Simulation summary

CuTa2O6 (P42/mnm) was studied in PBE0 (remark: doubtful), where its calculated bandgap energy equals 3.71 eV. In experiments on CuTa2O6 (phase not stated), the band gap is 2.4 eV. orthorhombic SnCuPAs (I212121, #24) was studied in HSE12s, where its calculated bandgap energy equals 0.00 eV. monoclinic Ta2Zr4SiC4 (C2/m, #12) (at 8 GPa) was studied in r²SCAN, where its calculated bandgap energy equals 0.00 eV. tetragonal CoUPbBaO6 (I-4m2, #119) was studied in r²SCAN (remark: doubtful: this method may have relaxed the cell to another structure than the given one), where its calculated bandgap energy equals 0.21 eV.